DFT results

r2SCAN run on aluminium nitride (P6₃mc), ordered B-for-Al substitution (1 per 4 Al sites), wurtzite structure, neutral Al3BN4 cell of symmetry Cm, B fills whole (0001) planes (remark: B has broken a bond, so the cell is no longer wurtzite; good to about 1 Å³) finished: (V_alloy − V_host) per B atom = -6.4 Å^3